Ca₂Cu₃Sn [R-3m]
functional: r2SCAN
ρλ along the c-axis: 11.05 10⁻¹⁶ Ω m²

V₄Pt [R-3m]
functional: PBEsol
ρλ along the c-axis: 7.589 10⁻¹⁶ Ω m²
VRH Poisson's ratio: 0.327
longitudinal acoustic velocity (polycrystalline average): 5.893 km s⁻¹
aggregate shear-wave velocity VS: 2.985 km s⁻¹
Debye temperature ΘD from the average sound velocity: 421.4 K

YAgSi [P6₃mc], on the lattice of YAgGe
functional: r2SCAN
ρλ along the c-axis: 181.3 10⁻¹⁶ Ω m²

AgAu [P4/nmm]
functional: PBEsol
ρλ along the c-axis: 9.871 10⁻¹⁶ Ω m²

CaPtAs [P-6m2]
functional: vdW-DF2
ρλ along the c-axis: 20.69 10⁻¹⁶ Ω m²

TiPtAu [P4/nmm]
functional: PBEsol
ρλ along the c-axis: 24.01 10⁻¹⁶ Ω m²

Zn₂LaAs₂ [P-3m1]
functional: r2SCAN
ρλ along the c-axis: 120.7 10⁻¹⁶ Ω m²

PdNiGe [P4/nmm], +1% uniaxial strain along [001]
functional: r2SCAN
ρλ along the c-axis: 32.23 10⁻¹⁶ Ω m²
strain energy: 0.884 meV atom⁻¹
σ (uniaxial, tension positive): 2.048 GPa

Zr₂TiAu [P4/mmm], on the lattice of Zr2TiCu
functional: r2SCAN
ρλ along the c-axis: 24.69 10⁻¹⁶ Ω m²

Hf2Pd3Ag [P4mm]
functional: r2SCAN
ρλ along the c-axis: 26.59 10⁻¹⁶ Ω m²

CaAg₃Ge [P4mm]
functional: r²SCAN+D3(BJ)-ATM
ρλ along the c-axis: 14.75 10⁻¹⁶ Ω m²

Pd₃Ge₂ [P-3m1]
functional: PBEsol
ρλ along the c-axis: 9.250 10⁻¹⁶ Ω m²

La3AuGa2 [P4/mmm]
functional: PBEsol
ρλ along the c-axis: 11.50 10⁻¹⁶ Ω m²
VRH Poisson's ratio: 0.341
longitudinal acoustic velocity (polycrystalline average): 3.345 km s⁻¹
aggregate shear-wave velocity VS: 1.644 km s⁻¹
Debye temperature ΘD from the average sound velocity: 186.7 K

Pd2AuInSn [P3m1]
functional: PBEsol
ρλ along the c-axis: 15.86 10⁻¹⁶ Ω m²

HfCuSn [P4/nmm]
functional: r2SCAN
ρλ along the c-axis: 15.58 10⁻¹⁶ Ω m²

vanadium [Im-3m], +1.5% uniaxial strain along [111]
functional: PBEsol
ρλ along the c-axis: 3.275 10⁻¹⁶ Ω m²
strain energy: 0.739 meV atom⁻¹
σ (uniaxial, tension positive): 1.325 GPa

Ta₄WRu [P4/mmm]
functional: r2SCAN
ρλ along the c-axis: 23.33 10⁻¹⁶ Ω m²

AgLaCu [P4/nmm], on the lattice of MgLaCu
functional: r2SCAN
ρλ along the c-axis: 27.59 10⁻¹⁶ Ω m²

ScTiN [P-6m2]
functional: r2SCAN
ρλ along the c-axis: 29.98 10⁻¹⁶ Ω m²

SrSc2In3 [P4/mmm], on the lattice of CaSc2In3
functional: PBEsol
ρλ along the c-axis: 55.93 10⁻¹⁶ Ω m²

hexagonal tantalum diboride
functional: PBEsol
ρλ along the c-axis: 5.556 10⁻¹⁶ Ω m²

SrCuIn₂Sn [I4mm], on the lattice of SrAgIn2Sn
functional: r2SCAN
ρλ along the c-axis: 81.14 10⁻¹⁶ Ω m²

Al₂Zr₂Zn [I4/mmm]
functional: r2SCAN
ρλ along the c-axis: 19.88 10⁻¹⁶ Ω m²

TaSi₂C₃ [I-4m2]
functional: r2SCAN
ρλ along the c-axis: 33.94 10⁻¹⁶ Ω m²

ScAu₂AgGa₂ [P-3m1], on the lattice of YAu2AgGa2
functional: r2SCAN
ρλ along the c-axis: 12.24 10⁻¹⁶ Ω m²

YTaGa [P4/nmm], on the lattice of ScTaGa
functional: PBEsol
ρλ along the c-axis: 26.44 10⁻¹⁶ Ω m²

MgTaSb [P4/nmm]
functional: r2SCAN
ρλ along the c-axis: 50.27 10⁻¹⁶ Ω m²

Ca2MgSi3 [R-3m]
functional: r2SCAN
ρλ along the c-axis: 63.85 10⁻¹⁶ Ω m²

Co₂AgAl₃ [P4/mmm]
functional: vdW-DF2
ρλ along the c-axis: 10.75 10⁻¹⁶ Ω m²

ZrNiSi [P6₃mc]
functional: r2SCAN
ρλ along the c-axis: 57.22 10⁻¹⁶ Ω m²

Au2InSn3 [P-4m2]
functional: PBEsol
ρλ along the c-axis: 12.66 10⁻¹⁶ Ω m²

Cd₂Cu [P4/mmm]
functional: r2SCAN
ρλ along the c-axis: 10.82 10⁻¹⁶ Ω m²